| Crystal | System | Method | Remark | QCC C_Q for In-115 [MHz] | EFG tensor asymmetry |
|---|---|---|---|---|---|
| amorphous InGaZnO4 of low density (5.24 g/cm³) | In atom (bonded to 5 O at 2.05 to 2.38 Å), defect-free, quenched sample 2 | r²SCAN | such values missed their lab check, which had only other elements; a learned potential made the glass | -228 | 0.40 |